Within transition-state theory on rev-vdW-DF2//r²SCAN+rVV10, the reaction Hf(NMe2)4 → Hf(NMe2)3* + NMe2* (Hf(NMe2)4 = tetrakis(dimethylamido)hafnium) at a full inhibitor layer of butanethiol (bound by BuSH → C4H9S* + ½ H2; 5.9 per nm²), less one molecule per cell, on bare Cu(100) (1.01 nm² cell, gas at 10 Pa) (remark: not checked against measurements; a surface atom is drawn up, over an unknown barrier; from a constrained structure, not a true saddle; its electronic state is in doubt; the reference layer relaxed to a lower form; with estimated vibrations) is found to have a log k (base 10, k in s⁻¹) for the surface reaction from the adsorbed state at 250 °C of -30.8.
The reaction C2H2N3* + H2 → triazole + H* at a full inhibitor layer of 1,2,4-triazole (bound by triazole → C2H2N3* + ½ H2; 5.6 per nm²) on clean TiN(100) surface (simulation cell cross-section 1.78 nm²) was studied in optB88-vdW//r²SCAN+rVV10 (remark: r2SCAN+rVV10 missed its lab check on layers' densities and losses; a higher saddle may lie on the way; the top comes before the co-reactant splits), where its transition-state energy relative to the adsorbed state equals 1.19 eV and its ETS relative to the separated reactants equals 1.11 eV.